DFT results

BLYP run on Ag3Cu2PdSn2 in Pm (remark: doubtful: it includes the strain energy of another functional's geometry) finished: E_mix (ref. Cu3Ag3Sn2 and Ag3Pd3Sn2, both Pmm2) = -12.01 meV atom⁻¹